Computed values

HSE gives ThSnTe4 (Cmc21) a calculated direct gap Eg^dir of 1.13 eV.